With PBEsol, we obtain for Al substituting for Fe (Al$_{Fe}$) in Fe$_2$N (P-31m) (x_Al = 16.7%) (remark: doubtful: the average over energy may be far from the value at the Fermi level itself, and can even change the other way) an electronic density of states near the Fermi level (within about 0.4 eV) of 0.950 states/eV per atom.
Calculations on As substituting for S (As$_{S}$) (site 1 of 6) in ordered Cd$_{0.875}$Hg$_{0.125}$S$_{0.75}$Te$_{0.25}$ (P3m1) (on 1 of 18 sublattice sites) with rev-vdW-DF2 (remark: doubtful: it includes the strain energy of another functional's geometry) yield an energy of substitution of 2.21 eV.